Computed values

- reaction SiH2I2* → SiH2I* + I* on Ni-terminated δ-Ni2Si(100) (axes b < a < c) precovered with 5.7 Cl per nm², periodic surface cell of 1.05 square nanometres: r²SCAN+rVV10//rev-vdW-DF2 (remark: the same calculation in rev-vdW-DF2 missed its lab check on clean surfaces' barriers; an adsorbed state may be short-lived; it may split as it lands) forward activation barrier from the adsorbed reactant 0.22 eV
- reaction Al(C2H5)3* → Al(C2H5)2* + C2H5* on Al-terminated γ-TiAl(110) precovered with 17.5 F per nm², periodic surface cell of 1.37 square nanometres: optB88-vdW//rev-vdW-DF2 (remark: the same calculation in rev-vdW-DF2 missed its lab check on clean surfaces' barriers; the surface itself rearranges; the layer has a lower arrangement that the search missed; the barrier may be too high, as the path starts above the reactants' lowest state; the search may have missed a lower arrangement of the layer; may include a further rebuilding of the surface) forward activation barrier from the adsorbed reactant 0.85 eV